{"formula": "low-density amorphous InGaZnO4 (5.53 g/cm³)", "case": "O vacancy holding one H (charge -1; with two electrons trapped on metals)", "xc": "r2SCAN", "remark": "not checked against measurements; a learned potential made the glass; without the cell's charged background, about 0.2 eV higher per unit of positive charge; with the core hole its sign may differ; some sites may ionize in a larger cell; some sites aren't minima in HSE06; some sites include a lasting rearrangement of the glass; most sites are probably less stable than at charge +1", "initial-state O 1s BE shift (avg. over O within 4 Å of the defect vs. same atoms without it, avg. of 24 sites) [eV]": -0.06, "minimum over 24 defect sites of the mean initial-state O 1s core-level binding-energy shift of O atoms within 4 Å of the defect, relative to the same atoms without the defect [eV]": -0.29, "initial-state chemical shift of the O 1s binding energy (average for neighbouring O atoms up to 4 Å from the defect, relative to their own defect-free values, upper end of the range over 24 sites) [eV]": 0.20}